| compound | symmetry | system | functional | result |
|---|---|---|---|---|
| Sc6In2N | Fm-3m | +3% biaxial strain in the (111) plane, other dimensions held | DFT (r2SCAN) | average nearest-neighbor distance 2.448 Å; min. Sc–1NN distance 2.228 Å; maximum first-shell bond length around scandium 2.228 Å |
| Al4GaZn3 | R-3m, no. 166 | +2.4% shear strain between [1-100] and [11-20] | DFT (r2SCAN) | average nearest-neighbor distance 2.739 Å; min. Zn–1NN distance 2.739 Å; maximum first-shell bond length around zinc 2.889 Å |
| Pt6STe5 | R32, no. 155 | on the lattice of Pd6Te5S | DFT (PBEsol) | average nearest-neighbor distance 2.697 Å; average distance from the Pt site to its 8 nearest neighbors 2.758 Å |
| C3Nb5TaTe6 | Cm, no. 8 | on the lattice of TaNb5C3Se6 | r2SCAN+D3(BJ) | average nearest-neighbor distance 2.426 Å; average distance from the Te site to its 3 nearest neighbors 2.759 Å |
| HgSSnTe | P2/m, no. 10 | on the lattice of PbSnSTe | DFT (r2SCAN) | average nearest-neighbor distance 2.990 Å; average distance from the Hg site to its 6 nearest neighbors 3.086 Å |
| Co2HfZn2Zr | Amm2, no. 38 | +4.5% shear strain between [010] and [100] | DFT (r2SCAN) | average nearest-neighbor distance 2.530 Å; min. Zr–1NN distance 2.641 Å; maximum first-shell bond length around zirconium 3.380 Å |
| GeIn4STe6 | P-3m1, no. 164 | on the lattice of GeSb4STe6 | r2SCAN+rVV10 | average nearest-neighbor distance 2.895 Å; average distance from the In site to its 6 nearest neighbors 2.968 Å |
| Hf4N8SnZr | Amm2, no. 38 | +2.4% uniaxial strain along [010], other dimensions held | DFT (r2SCAN) | average nearest-neighbor distance 2.162 Å; min. Sn–1NN distance 2.155 Å; maximum first-shell bond length around tin 2.419 Å |